Calculated properties

Compound; Functional; Remark; Rate per path of hopping in the easiest direction (25 °C) [s⁻¹]; Rate per path of hopping in the easiest direction (100 °C) [s⁻¹]; Rate per path of hopping in the easiest direction (250 °C) [s⁻¹]; Rate per path of hopping in the easiest direction (400 °C) [s⁻¹]
single Al adatom on Al(111) with 25% of the surface-layer atoms replaced by Mo; transition-state theory on r²SCAN+rVV10 with PBEsol's prefactor; "not checked against measurements; the saddle is unconfirmed; the slab's magnetism may be an artefact; the added element's arrangement is assumed"; 22000; 960000; 7.2e+07; 7.8e+08
a single Ir adatom on bare α-quartz SiO2(0001), closed by siloxane bridges; transition-state theory on PBEsol with r²SCAN+rVV10's prefactor; the same calculation in r2SCAN+rVV10 missed its lab check on barriers; 6.8e-13; 7.2e-08; 0.038; 57
a single B adatom on Rh(111); transition-state theory on r²SCAN+rVV10 with PBEsol's prefactor; "this method missed its lab check on barriers; the slab's magnetism may be an artefact"; 44000; 2.1e+06; 1.7e+08; 2e+09
a single Mg adatom on Mo(100); transition-state theory on r²SCAN+rVV10 with PBEsol's prefactor; "this method missed its lab check on barriers; the slab's magnetism may be an artefact"; 110000; 3.9e+06; 2.3e+08; 2.2e+09
a single Sb adatom on bare MgO(100); transition-state theory on r²SCAN+rVV10; "this method missed its lab check on barriers; the search for paths was incomplete; assumes that the spin changes freely along the path; the prefactor is assumed, and may be tenfold off"; 3.5e+06; 7.8e+07; 3e+09; 2.4e+10
individual W atom on the (110) surface of V; transition-state theory on PBEsol; the same calculation in r2SCAN+rVV10 missed its lab check on barriers; 3.4e+06; 4.7e+07; 9.3e+08; 4.9e+09
single P atom adsorbed on monolayer 1T-HfS2; transition-state theory on HSE06//r²SCAN+rVV10; "the same calculation in r2SCAN+rVV10 missed its lab check on barriers; the prefactor is assumed, and may be tenfold off"; 150000; 6.3e+06; 4.9e+08; 5.9e+09
lone Ir adatom on F/Si(111) with every first-layer Si atom bearing one F; transition-state theory on r²SCAN+rVV10; "this method missed its lab check on barriers; it lies within the top layers, so is no ordinary adatom; the saddle lies beneath the surface; may depend on the cell and k-mesh; an idealized termination"; 2000; 130000; 1.6e+07; 2.3e+08